{"compound": "Al3Ir", "space_group": "P6_3/mmc, No. 194", "system": "missing iridium atom", "method": "r2SCAN meta-GGA", "remark": "the lattice has imaginary phonons in one or more functionals", "Ω_rel (supercell size: 192 sites) [Å^3]": -8.0, "separation between the vacancy center and the closest aluminum atom [Å]": 2.01}
{"compound": "a-Al2O3 slab with 7.2 surface OH per nm²", "system": "reaction [C5H7O2]* + WCl5 → Cl* + [C5H7O2]WCl4 at a full inhibitor layer of acetylacetone (enol) (bound by Hacac + OH* → C5H7O2* + H2O; 3.6 per nm²), 1.11 nm² of surface per supercell", "method": "rev-vdW-DF2//r2SCAN+rVV10", "remark": "not checked against measurements; from a constrained structure, not a true saddle; one patch of a glass that a learned potential made; the slab has a lower form; the true top may be higher", "energy of the transition state with respect to the separated reactants [eV]": 2.58, "energy barrier with respect to the adsorbed state [eV]": 3.24}
{"compound": "unsupported 6-cation-layer (001) slab cleaved from ferroelectric o-ZrO2 (Pca21)", "system": "c as polar axis, positive polar surface decorated with Cl⁻ and negative one with H⁺, areal density 1 per 27 Å² each", "method": "LDA on r2SCAN+rVV10 geometries", "remark": "not checked against measurements", "surface formation energy (mean of both faces, relative to the crystal and free HCl at 0 K) [J/m2]": 1.16, "energy with respect to the bulk monoclinic (P21/c) phase and isolated HCl at 0 K [meV per cation]": 362.4, "E(parent bulk) − E(monoclinic P21/c bulk) [meV per cation]": 40.1}
{"compound": "bare Si0.5Ge0.5(100) in the p(2×2) buckled-dimer reconstruction", "system": "reaction Si2H6 → SiH2(SiH3)* + H*, 1.22 nm² periodic slab, gas held at 10 Pa", "method": "transition-state theory on r2SCAN+rVV10", "remark": "this method missed its lab check on sticking probabilities; a lower path may exist; one random arrangement of the alloy; the product can fall back, so it assumes a further step that takes 1 s", "log10 of the net rate per site in s⁻¹ at 150 °C, ignoring competing reactions": 4.3, "log10 of the net rate per site in s⁻¹ at 250 °C, ignoring competing reactions": 3.7, "log10 of the net rate per site in s⁻¹ at 350 °C, ignoring competing reactions": 2.6, "log10 of the net rate per site in s⁻¹ at 450 °C, ignoring competing reactions": 0.6}
{"compound": "a-InGaZnO4 (low density, 5.24 g/cc)", "system": "Ga atom (bonded to 4 O; 2.62 Å from the defect) at interstitial H (charge -1; as a hydroxyl; nearest metals Zn at 2.4 Å, Zn at 2.4 Å, Ga at 2.6 Å, In at 2.9 Å and In at 3.5 Å)", "method": "LAK on r2SCAN geometries", "remark": "such values missed their lab check; a learned potential made the glass; it may ionize in a larger cell; metals trap two of the electrons, and in HSE06 such forms are almost never as stable as charge +1", "quadrupole interaction constant C_Q of the ⁷¹Ga nucleus [MHz]": 11.3}
{"compound": "gas-phase reaction TiEt4 + HF → TiEt3F + C2H6", "method": "transition-state theory on CCSD(T)//ωB97M-V", "remark": "not checked against measurements; the reactants first form a complex; the barrier from the reactants' complex may be much higher", "log10 of the pseudo-first-order rate constant in s⁻¹ at 100 Pa of co-reactant and 200 °C": 2.7, "log10 of the pseudo-first-order rate constant in s⁻¹ at 100 Pa of co-reactant and 300 °C": 2.6, "log10 of the pseudo-first-order rate constant in s⁻¹ at 100 Pa of co-reactant and 400 °C": 2.5}
{"compound": "monoclinic (P21/c) HfO2 with Gd on 6.25% of the cation sites and compensating vacancies on 1.56% of the O sites", "system": "clamped to the polar phase's (001) plane at -3% biaxial strain, in its own lowest orientation, one quasi-random Hf30Gd2O63 cell", "method": "DFT (PBEsol)", "remark": "not checked against measurements", "minimum pseudocubic lattice parameter [Å]": 4.885, "pseudocubic lattice parameter bpc, with apc ≤ bpc ≤ cpc [Å]": 5.090, "longest edge of the pseudocubic cell [Å]": 5.430}
{"compound": "the asymmetric 48.9° grain boundary (1 -4 0)/(-10 -2 7) (Σ51) in fcc Al", "method": "PBEsol + Landauer transport", "remark": "the same calculation in r2SCAN missed its lab check", "resistance-area product [fΩ m²]": 0.348, "mean electron reflection probability for incidence from the (1 -4 0) grain [%]": 35.9, "mean electron reflection probability for incidence from the (-10 -2 7) grain [%]": 32.8, "area-normalized Landauer conductance [×10¹⁵ S/m²]": 0.9868}
{"compound": "the reaction HCOOH* → HCO* + OH* on Mo(110) precovered with 8.9 Cl per nm²", "system": "1.12 nm² cell", "method": "rev-vdW-DF2", "remark": "not checked against measurements; the layer rearranges into a higher form than its reference, and a lower one may exist", "reaction energy with each species adsorbed separately [eV]": -0.71}
{"compound": "W at the coincidence-site interface formed by Ru(0001) and wurtzite-type AlN(000-1) with N termination", "system": "on the highest-compression Ru site, 1 solute per 0.76 nm², 4:3 surface-cell ratio, 30° in-plane rotation, AlN under 0.5% and 0.5% strain", "method": "r2SCAN meta-GGA", "remark": "not checked against measurements; an idealized interface, with no sites tried inside the AlN", "solute binding energy relative to a substitutional site in bulk Ru, negative if bound [eV]": -0.22}
{"compound": "H-terminated Si(100)-(2×1) (one H per dimer atom)", "system": "etch step (*Si)2(*SiH)SiH + H2O2(g) → (*Si)2SiH(OH) + *SiH(OH) (H2O2 breaking the Si-Si dimer bond; biaxially strained by +2%), simulation box with 1.23 nm² in-plane area", "method": "RPBE//r2SCAN+rVV10", "remark": "not checked against measurements", "product energy relative to the separated reactants [eV]": -4.41}
{"compound": "H_fcc/Ru(0001) at θ_H = 1", "system": "S atom (in CHOS; bonded to C, and to 3 Ru of the surface) of reacted COS (turned into CHOS (with H from the slab, on Ru)), surface coverage 0.99 nm⁻²", "method": "r2SCAN+rVV10", "remark": "other products may be lower", "bonded S–C distance [Å]": 1.88, "smallest r(S–Ru) to a substrate atom [Å]": 2.33, "d_max(S–Ru_surf) [Å]": 2.52, "Δz above the uppermost heavy atom of the adsorbate-free surface [Å]": 1.9}